Al(111) (clean surface), F atom (in C4F4; bonded to C; one of 4 alike) of reacted hexafluorobutadiene (split into 2 × F (on Al) and C4F4 (on Al)), surface coverage 0.91 nm⁻² by r2SCAN+rVV10 (remark: other products may be lower) => d(F–C) 1.40 Å, vertical position with respect to the top non-H surface atom prior to adsorption 2.9 Å